Within PBEsol, the nickel palladium silicide Ni$_{2}$Pd$_{2}$Si (Cmmm) (3 + 3 superlattice) is found to have an enthalpy of formation of -0.32 eV/atom. Pd3Sn (Pmmn) was studied in r2SCAN, where its enthalpy of formation equals -0.48 eV/atom. PtAlIn intermetallic (P4/nmm) (1 + 1 superlattice) was studied in HSE12s, where its theoretical bandgap energy equals 0.00 eV. Within PBEsol, Pt$_{2}$Ge$_{2}$TeSe (P2$_{1}$) (2 + 2 superlattice) is found to have a cell volume per atom of 19.3 Å3/atom.